crystal  case  method  remark  E_removal (easiest site found, any ligands from the surface) [eV]
Br-exchanged Si(100)-(2×1):H (one H per dimer atom) with 1.7 H per nm² converted to Br  removal of one surface atom as SiBr2(g), surface unit cell of 1.18 nm²  rev-vdW-DF2//r2SCAN+rVV10  not checked against measurements; an upper bound  5.45